Simulation summary

compound	symmetry	method	remark	electron effective mass [mₑ]
Sr3CaBr8	I4/mmm	r²SCAN	doubtful	0.42